DFT results

Crystal; System; Functional; Remark; Increase in infrared intensity per cell (equivalent single line of the same height) [km/mol]
otherwise hydrogen-terminated Si(110) surface; gain peak (mostly the antisymmetric B-H stretch of BH2 bonded to Ge) in the infrared difference spectrum (after less before, reacting groups only, field normal to the surface, 20 cm-1 line width) of the step BH3(g) → BH2* + H* (at two bonded surface atoms (bare Ge and bare Ge)), 1.3 nm² cell; r2SCAN+rVV10; "not checked against measurements; the product may have lower forms"; 1.9
α-cristobalite SiO₂(101) surface with 4.9 single silanol groups per nm²; gain peak (mostly the O-H stretch of OH bonded to Ru) in the infrared difference spectrum (after less before, reacting groups only, field normal to the surface, 20 cm-1 line width) of the step O-Ru(C5H5)* + H2O → O-Ru(OH)* + CpH (earlier: RuCp2 binds at O-H and loses Cp as CpH), 1.6 nm² cell; r2SCAN+rVV10; "not checked against measurements; the product may have lower forms"; 23
4H-SiC(0001), with one OH on each top Si atom; gain peak (mostly the O-H stretch of weakly hydrogen-bonded OH bonded to Hf and Si) in the infrared difference spectrum (after less before, reacting groups only, field normal to the surface, 20 cm-1 line width) of the step O-H* + HfCl4 → O-HfCl3* + HCl, 1.0 nm² cell; r2SCAN+rVV10; "not checked against measurements; an idealized termination; the product may have lower forms"; 2.1
clean AlAs(110) surface; "gain peak (mostly the antisymmetric C-H stretch of CH3 bonded to C; the 2nd highest in wavenumber of 3 such) in the infrared difference spectrum (after less before, reacting groups only, field normal to the surface, 20 cm-1 line width) of the step AsH2C(CH3)3(g) → AsHC(CH3)3* + H* (at two bonded surface atoms (bare Al and bare As)), 1.4 nm² cell"; r2SCAN+rVV10; "not checked against measurements; the product may have lower forms"; 12
hydroxylated alpha-Al₂O₃ (0001) carrying 15.3 × 10¹⁴ bridging OH/cm²; gain peak (mostly the O-H stretch of weakly hydrogen-bonded OH bonded to two Al) in the infrared difference spectrum (after less before, reacting groups only, field normal to the surface, 20 cm-1 line width) of the step O-SiMe3* + Al2Me6 → O-Al2Me5* + SiMe4 (earlier: SiMe3(NMe2) binds at O-H and loses NMe2 as HNMe2), 1.4 nm² cell; r2SCAN+rVV10; "not checked against measurements; the product may have lower forms"; 95
Ru(0001)-(2×2)-O (hcp hollow, 1/4 ML); "gain peak (mostly the symmetric C-H stretch of CH3 bonded to N; the higher in wavenumber of 2 such) in the infrared difference spectrum (after less before, reacting groups only, field normal to the surface, 20 cm-1 line width) of the step Hf(NMe2)4 → Hf(NMe2)3* + NMe2*, 1.0 nm² cell"; r2SCAN+rVV10; "not checked against measurements; the product may have lower forms"; 34
pristine Mo(110); gain peak (mostly the C-H stretch of CH bonded to two C and Ru) in the infrared difference spectrum (after less before, reacting groups only, field normal to the surface, 20 cm-1 line width) of the step RuCp2 → Ru(C5H5)* + C5H5*, 1.1 nm² cell; r2SCAN+rVV10; "not checked against measurements; the product may have lower forms"; 2.2
pristine m-HfO₂(1̄11) surface; gain peak (mostly the C-H stretch of CH3 bonded to N) in the infrared difference spectrum (after less before, reacting groups only, field normal to the surface, 20 cm-1 line width) of the step SiMe2(NMe2)2 → SiMe2(NMe2)* + NMe2*, 1.3 nm² cell; r2SCAN+rVV10; "not checked against measurements; the product may have lower forms"; 5.5
pristine Al(111); "gain peak (mostly the symmetric C-H stretch of CH3 bonded to N; the lower in wavenumber of 2 such) in the infrared difference spectrum (after less before, reacting groups only, field normal to the surface, 20 cm-1 line width) of the step Hf(NMe2)4 → Hf(NMe2)3* + NMe2*, 1.1 nm² cell"; r2SCAN+rVV10; "not checked against measurements; the product may have lower forms"; 49
β-Si3N4(0001) with 6.0 NH2 and 6.0 NH per nm²; gain peak (mostly the symmetric C-H stretch of CH3 bonded to O) in the infrared difference spectrum (after less before, reacting groups only, field normal to the surface, 20 cm-1 line width) of the step N-H* + SiPh(OMe)3 → N-SiPh(OMe)2* + MeOH, 1.5 nm² cell; r2SCAN+rVV10; "not checked against measurements; the product may have lower forms"; 33
amorphous InGaZnO4 with 6.9 OH per nm²; gain peak (mostly the antisymmetric Si-H stretch of SiH2 bonded to two O) in the infrared difference spectrum (after less before, reacting groups only, field normal to the surface, 20 cm-1 line width) of the step O-SiH3* + H2O → O-SiH2(OH)* + H2 (earlier: SiH3(NiPr2) binds at O-H and loses NiPr2 as HNiPr2), 1.2 nm² cell; r2SCAN+rVV10; "not checked against measurements; one small patch, and a learned potential made the glass; the product may have lower forms"; 67
zinc-blende ZnS(110) slab bearing two intact H₂S, one SH and one H for every three surface Zn atoms; gain peak (mostly the S-H stretch of weakly hydrogen-bonded SH bonded to Si and Zn) in the infrared difference spectrum (after less before, reacting groups only, field normal to the surface, 20 cm-1 line width) of the step S-H* + SiMe3(NMe2) → S-SiMe3* + HNMe2, 1.2 nm² cell; r2SCAN+rVV10; "not checked against measurements; the product may have lower forms"; 3.8
clean (2 × 1) Ge(001) surface; gain peak (mostly the Si-H stretch of SiH3 bonded to Si) in the infrared difference spectrum (after less before, reacting groups only, field normal to the surface, 20 cm-1 line width) of the step Si2H6(g) → Si2H5* + H* (at neighbouring atoms of two dimers in one row (bare Ge and bare Ge)), 2.6 nm² cell; r2SCAN+rVV10; "not checked against measurements; the product may have lower forms"; 12